{"formula": "cubic TaW2Mo", "sg": "Fm-3m", "case": "neutral Mo-site vacancy (V_{Mo}), relative to the pure elements, supercell of 32 atoms", "xc": "r2SCAN", "formation energy [eV]": 5.34}